magnesium ruthenium arsenide MgRu6As4 (space group P-6m2), neutral vacant ruthenium site (Va_{Ru}) (11-fold site), 33-atom simulation cell
functional: HISS
density of states within about 0.4 eV of the Fermi level: 0.387 states/eV per atom

(11-20)-oriented intermetallic NiAgCu2 surface (space group R3m), 7.9 Å slab
functional: DFT (PBEsol)
density of states within about 0.2 eV of the Fermi level: 0.624 states/eV per atom
spin polarisation near the Fermi level: -30.25 %
largest spin moment on one atom: 0.485 μB

TiSi3C4 (space group P3m1), P substituting for C (site 4 of 8), 3.12% P
functional: DFT (r2SCAN)
lattice constant a: 3.147 Å
lattice constant c: 20.88 Å
mean distance from the doped site to its 4 nearest neighbours: 2.153 Å
change in volume per atom: 1.842 %

BaScB2O6 (space group R-3), neutral scandium on the barium site (Sc_{Ba}), 40-atom cell, chemical potentials of the pure elements
functional: SevenNet-0 (machine-learned potential)
formation energy: -0.42 eV